{"formula": "In2PbCl4", "sg": "Pbam, #55", "xc": "r2SCAN+rVV10", "field gradient Vzz (Pb) [×10²¹ V/m²]": 8.11, "field gradient's asymmetry (Pb)": 0.21, "field gradient Vzz (In) [×10²¹ V/m²]": -1.10, "field gradient's asymmetry (In)": 0.06, "quadrupole coupling size (In) [MHz]": 20.6, "highest NQR line (In) [MHz]": 3.43}